We ran r²SCAN on ZrRuCoGe (space group #216) and found that its cell parameter a is 6.171 Å, its volumetric mass density is 9.156 g/cc and its average distance from each atom to its closest neighbor is 2.672 Å.

When Ba2MnO3 (space group #164) is calculated with PBEsol, the highest spin moment of any atom is 4.325 μ_B.

When Nb4MnRu (space group Pmma) is calculated with LDA (remark: doubtful: it includes the strain energy of another functional's geometry), the configurational energy (Pmmn ordering taken as zero) is 4.050 meV/atom.

When FeCoPtNi (space group P2/m) is calculated with vdW-DF-C09, the calculated bandgap is 0.00 eV.